| Crystal | Case | Method | Computed largest energy gap near the Fermi level [eV] | Computed energy separation between the highest filled and lowest empty states [eV] |
|---|---|---|---|---|
| WSTe | neutral missing tungsten atom (v_W) (12-fold site) in a sheet, 36-atom supercell | hybrid DFT (HSE06) | 0.638 | 0.638 |